Computed values

Compound & Space group & Case & Theory & Remark & Result \\
\hline
amorphous ternary oxide containing gallium and zinc in a mole ratio of 2 to 1 & - & O atom (bonded to 2 Ga and 1 Zn; 2.86 Å from the defect) at an O vacancy with one H 3.4 Å away (charge +1; as H on metal; the missing O was bonded to 2 Ga and 1 Zn; the metals nearest to the vacant site are Ga at 1.7 Å, Ga at 2.0 Å, Zn at 2.1 Å, Ga at 3.3 Å and Zn at 3.4 Å) & HSE06 on r2SCAN geometries & such values missed their lab check; a learned potential made the glass; the sign means little, as η is near 1 & ¹⁷O C_Q -4.59 MHz \\
clean InP(110) surface & - & neutral C atom on P's site, 1.47 nm² cell & r2SCAN+rVV10 & - & Bader charge of C in the top atomic layer -1.13 e; Bader partial charge on carbon in the 2nd atomic layer -1.35 e; net Bader charge on the C atom in the third atomic layer -1.36 e; C Bader charge (4th atomic layer) -1.36 e; Bader charge of C in the fifth subsurface layer -1.36 e \\
an As dangling bond (backed by one As, one Ga and one In) near the interface of Al2O3 on As-terminated In0.5Ga0.5As(001) & - & 1.3 Å into the In0.5Ga0.5As from interface 1, the upper As-terminated (001) face of In0.5Ga0.5As against Al2O3, total charge -1, reaction: As-H → bare As + H in a nearby bond & HSE06 & one path at one site in one model; the bonds that change differ from those named; an end point may not be fully relaxed; may include a change elsewhere in the stack; more than one step, with one saddle converged; not checked against measurements & energy of the transition state relative to the neutral passivated site alone and an electron at the conduction edge of In0.5Ga0.5As 1.37 eV \\
bare (0001)-oriented slab of hexagonal La$_2$O$_3$ & - & F atom (in F4S; bonded to S, and to La of the surface; F-S 1.85 Å, F-surface La 2.73 Å) of reacted SF6 (split into F4S (on La) and 2 × F (on La)), coverage 0.83 per nm² & r2SCAN ΔSCF on r2SCAN+rVV10 geometries & not checked against measurements; other products may be lower; a little less sure, as it converged slowly & F 1s XPS chemical shift referenced to the F atom bonded to S in the free SF$_6$ molecule -5.07 eV; final-state relaxation contribution to the F 1s chemical shift from fluorine bonded to sulfur in the free SF$_6$ molecule -2.51 eV \\
Ni & Fm$\bar{3}$m & freestanding (100) thin film (t = 1.73 nm), 10 atomic layers, 300 K, current along [001] & PBEsol & not checked against measurements; a lower magnetic state may have been missed & ballistic conductance per unit width 36.6 G₀/nm; area-normalized ballistic conductance 1.64 ×10¹⁵ S/m²; area-normalized ballistic conductance relative to bulk 0.843; conductivity relative to bulk at the same constant relaxation time 0.806; majority-spin fraction of the ballistic conductance 30 % \\
SiFN(CH$_3$)$_2$* → SiN(CH$_3$)$_2$* + F* on the Ni/Si-terminated NiSi(010) surface (lattice parameters b < a < c) & - & - & RPBE//rev-vdW-DF2 & not checked against measurements & energy of reaction with all species adsorbed separately 0.17 eV \\
Pt$_2$Al$_3$ & P$\bar{3}$m1 & free-standing [2$\bar{1}$$\bar{1}$0] nanowire (d = 1.18 nm), 29 atoms per repeat, as Al17Pt12, 300 K, current along the wire & PBEsol on rescaled r2SCAN geometries & not checked against measurements; partly reconstructed from the ideal cut & Sharvin conductance at a Fermi-level offset of -0.2 eV 6.72 G₀; Sharvin conductance at a Fermi-level offset of -0.1 eV 6.09 G₀; Sharvin conductance at a Fermi-level offset of +0.1 eV 5.56 G₀; Sharvin conductance at a Fermi-level offset of +0.2 eV 5.55 G₀ \\
Rh(100) with H at the transition state for inward diffusion & - & the most weakly bound atom of an adsorbed layer of 10.4 H atoms/nm² (6 per cell), with the others left on the surface, between its most stable site up to 2.15 Å deep and that 2.15 to 4.3 Å deep & rev-vdW-DF2 & the saddle leads to a state with another adatom moved & H height above the topmost atoms of the clean surface -2.45 angstrom; nearest-neighbor H–Rh distance 1.68 angstrom; nearest-neighbor H–H distance between this atom and the rest of the layer 3.94 angstrom; Bader net atomic charge Q(H) -0.10 e \\
monoclinic HfO$_2$ & P2$_1$/c & carbon replacing oxygen complexed with niobium replacing hafnium, charge +2, spin 1/2, on the O site with 3 Hf at a mean 2.08 Å, about C1 symmetry, nucleus: O with 1 Nb at 2.13 Å and 3 Hf at 2.13 to 2.33 Å, 2.76 Å from the atom with the most spin & r2SCAN on HSE06 geometries & in a test radical the isotropic part was over 25% off the all-electron value & isotropic hyperfine interaction with the oxygen-17 nucleus -6.32 MHz; uniaxial hyperfine constant b of the oxygen-17 nucleus (A∥ = a + 2b) -2.90 MHz \\
amorphous ternary oxide containing gallium and zinc in a mole ratio of 1 to 1 & - & mean spectrum of 64 random O atoms, defect-free, 1 eV broadening, energy scale calibrated to ZnO's measured peak & r2SCAN with half a core hole & such values missed their lab check; a learned potential made the glass & rising-edge energy at 0.25 Mb in the O K-edge absorption spectrum 532.43 eV; absorption-weighted mean photon energy ⟨E⟩ at the O K edge from 528 to 548 eV 539.09 eV; energy position E$_{max}$ of the only O K-edge XAS maximum 537.3 eV \\
ZrC & Fm$\bar{3}$m & vacancy-mediated migration of titanium, on Zr's site, paired with a vacancy of Zr & r²SCAN & not checked against measurements & E$_b$(solute–vacancy), with E$_b$ > 0 for attraction 0.65 eV \\
HfZrO4 & Pc & F on O's site next to Ta on Hf's site, polar orthorhombic phase, Hf and Zr in alternate (001) planes, charge -1, spin 1/2, on the O site with 2 Hf and 2 Zr at a mean 2.19 Å, about C1 symmetry, nucleus: F with 2 Zr at 2.16 to 2.33 Å, 1 Hf at 2.21 Å and 1 O at 2.47 Å, part of the defect, 3.08 Å from the atom with the most spin & HSE06 & this charge is never the stable one & spin density integrated over the atom's Voronoi cell 0.005 electrons; spin-up minus spin-down p occupation in the atom's PAW sphere 0.001 electrons \\
CHCHCCC* → CHCHC* + C2* on the Al/Cu-terminated η2-CuAl(001) surface, indexed with b < c < a & - & - & harmonic transition-state theory on rev-vdW-DF2 & this method missed its lab check on barriers; the surface itself rearranges & log10(k$_1$/s⁻¹), forward step, T = 200 °C -2.5; log10(k$_1$/s⁻¹), forward step, T = 300 °C 0.2; log10(k$_1$/s⁻¹), forward step, T = 400 °C 2.1; log10 k$_b$ (s⁻¹ per site, unit coverages) at 300 °C 7.9 \\
a-InGaZnO (In:Ga:Zn = 2:1:1) & - & H atom (neighbours In at 1.73 Å (which has 4 O); nearest O at 2.47 and 2.52 Å) at an O vacancy with one H 2.9 Å away (charge -1; as H on metal; the missing O was bonded to 2 In, 1 Ga and 1 Zn; the metals nearest to the vacant site are Ga at 1.6 Å, In at 1.9 Å, Zn at 2.3 Å, In at 2.3 Å and Zn at 3.0 Å) & r²SCAN & such values missed their lab check, which had only other elements; a learned potential made the glass; it may ionize in a larger cell; metals trap two of the electrons, and in HSE06 such forms are almost never as stable as charge +1 & ²H NMR quadrupolar coupling parameter C_Q 0.060 MHz; electric field gradient asymmetry parameter 0.09 \\
hydroxylated α-cristobalite SiO$_2$(101) (single silanols, 4.9 OH/nm²) & - & reaction O-Si(SiCl3)Cl2* + OH → O-Si(SiCl3)Cl(OH)* + Cl (ligand's substitution by a radical; following O-H* + Si2Cl6 → O-Si(SiCl3)Cl2* + HCl; the grafted Si is bonded to one O of the surface; SiCl3 = trichlorosilyl), 1.63 nm² cell & transition-state theory on HSE06-D3(BJ)//r2SCAN+rVV10 & not checked against measurements; a barrierless path may exist & log10 of the reaction rate per free site (s⁻¹) from the gas phase at 1 Torr and 100 °C 2.9; log10 of the reaction rate per free site (s⁻¹) from the gas phase at 1 Torr and 200 °C 2.8; log10 of the reaction rate per free site (s⁻¹) from the gas phase at 1 Torr and 300 °C 2.8; log10 of the reaction rate per free site (s⁻¹) from the gas phase at 1 Torr and 400 °C 2.9 \\
Rh in place of one Ti atom 0.6 Å below the Si/Ti-terminated C54-TiSi2(131) surface & - & axes a < b < c & BEEF-vdW on rescaled rev-vdW-DF2 geometries & the same calculation in rev-vdW-DF2 missed its lab check on pure metals & E$_f$(Rh_Ti) with respect to solid Rh and Ti -0.36 eV; seg. energy (ref. like site at depth 4.6 Å, negative favors this site) -0.69 eV \\
perovskite PbTiO3 & - & (111) film at +2% biaxial strain, space group Cm & LDA & not checked against measurements & ΔE$_{strain}$ relative to the unstrained structure 64.5 meV per formula unit; average in-plane stress (tensile positive) 5.7 GPa \\
parallel heterobilayer of MgBr$_2$ on HfSe$_2$ in the stacking midway between AbC AbC and AbC BcA & - & sites lettered from the bottom, anions in capitals, strained to a common lattice & HSE06-D3(BJ) on r2SCAN+rVV10 geometries & not checked against measurements; sensitive to the layer spacing, which this method didn't relax & total energy relative to the AbC AbC-stacked bilayer 22.93 meV per unit cell \\
reaction of HF with Al(OH)$_2$(H$_2$O)–PH$_2$ (model compound for AlP) that cleaves the Al–P linkage in aqueous solution & - & 3 further explicit waters, etchant at 1 mol/L, a path on which the metal first binds the new group & r2SCAN-D4/SMD//B3LYP-D4 & this method missed its lab check; the metal has fewer neighbors than in many solids, so may react far more easily than its film; the metal may hold too few waters; ωB97M-V's barriers on metals are below measured ones & largest free energy barrier at 25 °C measured from the reactants or any preceding minimum 37.5 kJ/mol; log10 k (Eyring, per bond, k in s⁻¹, 25 °C, 1 M etchant) 6.2 \\
amorphous In-Ga oxide (In:Ga = 1:5) & - & H atom (of a hydroxyl; nearest O at 1.013 and 1.61 Å; its O has Ga at 1.88 Å (which has 3 O), Ga at 1.90 Å (4 O)) at an O vacancy holding two H (charge +2; as one H on metal and a hydroxyl; the missing O was bonded to 1 In and 2 Ga; nearest metals Ga at 1.8 Å, Ga at 1.9 Å, In at 2.5 Å, Ga at 3.2 Å and Ga at 3.6 Å) & r²SCAN & such values missed their lab check, which had only other elements; a learned potential made the glass & ²H NMR quadrupolar coupling parameter C_Q 0.166 MHz; electric field gradient asymmetry parameter 0.16 \\
adsorbate-free Co(0001) & - & O atom (bonded to C, and to Co of the surface; one of 2 alike) of intact adsorbed CoCp(CO)2, coverage 1.19 per nm² & r2SCAN ΔSCF on r2SCAN+rVV10 geometries & its lab check passed, but had no case like this & O 1s binding energy (referenced to the Fermi level, calibrated to one measured line) 530.77 eV \\
hydroxylated Al$_2$O$_3$(0001) of the α phase, with 15.3 bridging OH groups per nm² & - & reaction O-H* + O-Ta(OH)4* → (O)2Ta(OH)3* + H2O (condensation; following O-H* + TaCl5 → O-TaCl4* + HCl and then O-TaCl4* + H2O → O-TaCl3(OH)* + HCl and then O-TaCl3(OH)* + H2O → O-TaCl2(OH)2* + HCl and then O-TaCl2(OH)2* + H2O → O-TaCl(OH)3* + HCl and then O-TaCl(OH)3* + H2O → O-Ta(OH)4* + HCl; the grafted Ta is bonded to one O and two OH of the surface), 1.37 nm² cell & rev-vdW-DF2//r2SCAN+rVV10 & not checked against measurements & energy barrier 0.48 eV; reverse activation energy relative to the adsorbed products 0.08 eV; overall E$_a$ (max. rise from any state to a later state, incl. desorption) 0.69 eV \\
PtAl$_2$ & Fm$\bar{3}$m & freestanding (100) thin film (t = 0.79 nm), 5 atomic layers, both faces Al-terminated, 300 K, current along [011] & RPBE on rescaled r2SCAN geometries & not checked against measurements & Sharvin conductance per unit width with E$_F$ shifted by -0.2 eV 7.07 G₀/nm; Sharvin conductance per unit width with E$_F$ shifted by -0.1 eV 7.61 G₀/nm; Sharvin conductance per unit width with E$_F$ shifted by +0.1 eV 8.08 G₀/nm; Sharvin conductance per unit width with E$_F$ shifted by +0.2 eV 8.15 G₀/nm \\
the gas-phase ligand exchange Pt(CH3)3Cp + AlCl3 → Pt(CH3)3Cl + AlCpCl2 & - & - & ωB97X-D3(BJ) & - & length of the reacting Pt–C bond in the first reactant 2.32 angstrom; Pt–C Mayer bond order in the first reactant (reacting bond) 1.37; Hirshfeld charge of Pt in the first reactant 0.49 e; bond distance d(Al–Cl) (reactant 2, reacting bond) 2.07 angstrom; Al-Cl Mayer BO (reacting bond, reactant 2) 1.27; aluminum partial charge in reactant 2 (Hirshfeld scheme) 0.54 e \\
wurtzite GaN & P63mc & B on Ga's site next to F on N's site, charge +1, spin 1/2, about C1 symmetry, nucleus: F with 2 Ga at 1.95 to 1.97 Å, part of the defect, 2.59 Å from the atom with the most spin & r2SCAN on HSE06 geometries & this charge is never the stable one; in a test radical the isotropic part was over 25% off the all-electron value & ¹⁹F isotropic hfc constant 1222 MHz; anisotropic ¹⁹F hyperfine constant b (A∥ = a + 2b) 95.8 MHz \\
Ge & Fd-3m & ordered alloy with P on 1 of 16 Ge sites, neutral Ge15P cell of symmetry F-43m, in shear on (111) along [11-2], other stresses relaxed & r²SCAN & - & strain energy at 1.4% shear strain 0.4 meV atom⁻¹; strain energy at 3.5% shear strain 2.3 meV atom⁻¹; strain energy at 7% shear strain 8.7 meV atom⁻¹; strain energy at 10.5% shear strain 19.1 meV atom⁻¹; strain energy at 14% shear strain 33.7 meV atom⁻¹; strain energy at 17.5% shear strain 52.5 meV atom⁻¹ \\
ZrO$_2$ in the antipolar Pbca structure, dual-substituted on the cation sublattice with 6.25% Sc and 3.12% Mo & - & stress-free, one quasi-random Zr29Sc2MoO64 cell & r2SCAN+rVV10 & - & effective number of nearest neighbors of O 3.4; mean bond distance of O to its bonded neighbours 2.136 angstrom \\
an O vacancy near the interface of amorphous Al2O3 on ZnO(11-20) & - & 4.2 Å into the amorphous Al2O3 from interface 2, at a site bonded to 3 Al & HSE06 & one site in one model & total spin moment in charge state +2 0.00 Bohr magnetons; R$_{min}$(Al-Al) across the vacancy (charge +2) 3.24 angstrom \\
complexation reaction [B(H$_2$PO$_4$)(OH)$_2$] + H$_3$PO$_4$ → [B(H$_2$PO$_4$)$_2$(OH)(H$_2$O)] in water & - & ligand, in any protonation state: phosphate & ωB97M-V/C-PCM//B3LYP-D4 with no outer waters & not checked against measurements, and ωB97M-V/SMD's mean absolute error on binding constants is 9.3 log units & base-10 logarithm of the equilibrium constant at 25 °C -1.3 \\
a-LaAlO$_3$ & - & one Kr atom, at one cell's bottleneck, in a ring of 1 Al, 4 La and 5 O atoms, centred 1.32 Å from the nearest atom of the undisturbed glass, closest contact Kr to O 2.73 Å & rev-vdW-DF2 on r2SCAN+rVV10 geometries & not checked against measurements; a learned potential made the glass; bonds of the glass change; a lower path may be missing; counted from a lower form of the glass & diffusion barrier (highest point on the lowest-barrier path through the glass, relative to the lowest-energy site) 3.75 eV \\
O interstitial near the m-HfO$_2$(001)/a-SiO$_2$ interface & - & 0.3 Å into the monoclinic HfO2 from interface 2, bonded to 2 Si at charge +2, bonded to 2 Si at charge -2 & HSE06 & one site in one model; the defect moves or rebonds away from this site; its depth differs with its charge; this method missed its lab check & Fermi contact coupling of 17O at the atom carrying the most spin, charge state +1 -47.6 MHz \\
(111)-oriented silicon with its outermost atoms capped 1:1 by OH & - & surface O atom (bonded to H and Si, and to Zr of the adsorbate; 0.1 Å below the adsorbate-free surface's top heavy atom; one of 2 alike) beside reacted ZrCl4 (split into Cl3Zr (on O) and Cl (with no bond to the surface)), coverage 0.87 per nm² & HSE06 ΔSCF on r2SCAN+rVV10 geometries & its lab check passed, but had no case like this; an idealized termination; other products may be lower & O 1s binding energy (referenced to the vacuum level of the adsorbate-free surface, calibrated to one measured line) 537.37 eV \\